First-principles data

[r²SCAN+U] monoclinic K2Ni2CoO6 (C2/m): formation energy relative to the convex hull = 50 meV per atom, volumetric mass density = 4.36 g cm⁻³
[r2SCAN meta-GGA] hexagonal Sc3Ti4 (P63/m): net spin moment = 0.00 μB/atom